TiSi2 (Fddd) (C54 structure, axes b < a < c, in shear on (011) along [01-1], other stresses relaxed) was studied in r²SCAN (remark: past the first instability in r2SCAN), where its shortest Ti–Si bond length at peak stress among bonds present in the unstrained crystal equals 2.46 Å, its longest Ti-Si distance at maximum stress among pairs that are neighbours in the undeformed lattice equals 3.09 Å, its smallest silicon–silicon separation at maximum stress between atoms that were neighbours at zero strain equals 2.48 Å and its d_max(Si–Si) at peak stress over the neighbour pairs of the undeformed lattice equals 3.07 Å.